Computed values

formula, symmetry, system, functional, remark, result
CoIn6, No. 123, -, HSEsol, -, average DOS within approximately ±0.4 eV of the Fermi level 0.501 states/eV per atom
Ba2SrAg6, P-31m, -, GGA-PBEsol, -, average DOS within approximately ±0.4 eV of the Fermi level 0.403 states/eV per atom
Cs2PbSbH, No. 11, "(010) surface plane, 11.6 Å thick film", GGA-PBEsol, -, electron affinity 2.7 eV
IrPt7, No. 225, "neutral Ir monovacancy, cell size N_atoms = 32", GGA-PBEsol, -, average DOS within approximately ±0.4 eV of the Fermi level 1.517 states/eV per atom
Ti5Al2N3, No. 166, "neutral interstitial Ti, 40-site supercell, all Δμ = 0 relative to the elemental phases", DFT-LDA, doubtful: it includes the strain energy of another functional's geometry, energy of formation 3.6 eV
In4GaAs4Sb, Imm2, "(100) surface, 8.6 Å film", GGA-PBEsol, -, IP 4.7 eV
RhNi, No. 141, "(100) surface plane, 5.4 Å thick film", HSEsol, doubtful: it includes the strain energy of another functional's geometry, surface formation energy 1.7 J/m2
Cd4Zn2S3Te3, No. 156, "neutral interstitial O, cell size N_atoms = 36", r²SCAN, -, largest displacement of a host atom 1.537 Å
Gd3AlO6, No. 36, "neutral interstitial Cu, 40-site supercell, all Δμ = 0 relative to the elemental phases", HSE, doubtful: it includes the strain energy of another functional's geometry, energy of formation 4.9 eV
Mg3Y3IrCuZn, P3, "neutral Y vacancy, 27-atom cell, from the pure elements", HSE, doubtful: it includes the strain energy of another functional's geometry, energy of formation 3.0 eV
Sr9Sn3O2, No. 164, -, r²SCAN, -, lattice parameter a 7.386 Å; lattice constant c 9.057 Å
CaCoNiSi2, I-4m2, "neutral Ca vacancy, 25-atom cell", r²SCAN, -, mean outward relaxation of the nearest neighbours around the defect -0.013 Å; largest displacement of a host atom 0.050 Å
Ti4CrCN4, No. 12, "neutral Ti monovacancy (next to 2 C and 4 N), 30-site supercell, all Δμ = 0 relative to the elemental phases", HSE, not the ground state; doubtful: it includes the strain energy of another functional's geometry, energy of formation 4.5 eV
Ta2Ni2GeSi, No. 26, "(010) surface plane, 21.2 Å thick film", r²SCAN, -, surface formation energy 2.6 J/m2
Rh2Pd, No. 164, "neutral Rh monovacancy, 27-atom host supercell, Pd-rich regime", GGA-PBEsol, -, energy of formation 1.9 eV
TiNiCu2, No. 129, "(101) surface plane, 8.8 Å thick film", TM, -, work function Φ 4.6 eV
Ag3VS3Se, No. 160, "Mg dopant on an Ag site, 1 out of 12", r2SCAN+rVV10, -, M_tot per cell 1 μB; maximum local spin moment 0.858 μB
Rb2ReI6, No. 225, -, HSE, not the ground state; doubtful, reciprocal of the direction-averaged inverse hole effective mass 0.908 m0
In2PSb, No. 1, "neutral P-on-Sb antisite (site 2 of 2), cell size N_atoms = 36", r²SCAN, -, calculated largest eigenvalue gap in the neighborhood of the Fermi level 0.246 eV; calculated E_LUMO − E_HOMO 0.246 eV
AuPS2, No. 6, "ultrathin sheet, 2L", r2SCAN+D3(BJ), doubtful, IP 4.9 eV
Ba4O3, No. 215, -, MACE-MPA-0 (machine-learned potential), -, bulk modulus K 23 GPa
Sr4Pt2Au, No. 166, -, HSE, -, calculated VBM–CBM gap 0.0 eV
TaRu3, No. 194, "(0001) surface plane, 4.3 Å thick film", HSE, doubtful: it includes the strain energy of another functional's geometry, surface formation energy 2.5 J/m2
Ca4Al6O13 (C4A3), No. 217, -, DD-RSH-CAM, -, calculated largest eigenvalue gap in the neighborhood of the Fermi level 7.974 eV; calculated E_LUMO − E_HOMO 7.974 eV
Zr2FeIn, No. 123, -, MACE-MPA-0 (machine-learned potential), -, elastic constant C44 19.25 GPa; νH 0.384
HfPtAl, P-62m, "Pd substituting for Pt (next to 3 Al and 6 Hf), 1 in 9", DFT-LDA, -, average DOS within approximately ±0.4 eV of the Fermi level 0.368 states/eV per atom
YInO3, P63cm, "Cu substituting for In, 1 in 6", PBEsol+U, -, calculated E_LUMO − E_HOMO 0.983 eV
Mg4IrPtAl2, No. 187, "Pd dopant on a Pt site, 1 out of 4", r²SCAN, -, lattice parameter a 4.347 Å; lattice constant c 8.598 Å; mean dopant–neighbour distance over the 11 closest atoms 2.800 Å; atomic volume change ΔΩ/Ω0 0.202 %
Ti5WRu6, No. 71, "(001) surface plane, 19.4 Å thick film", r²SCAN, -, average DOS within approximately ±0.2 eV of the Fermi level 0.554 states/eV per atom
FeAl5, I4/mcm, "neutral Al vacancy (2-fold site), 24-atom cell, Al-rich", r²SCAN, -, energy of formation 1.7 eV
ZnVO3, Cmcm, -, DD-PBE0, doubtful, calculated largest eigenvalue gap in the neighborhood of the Fermi level 4.067 eV
HfTi4C2N3, No. 107, -, r2SCAN+D3(BJ)-ATM, -, formation energy -1.6 eV atom⁻¹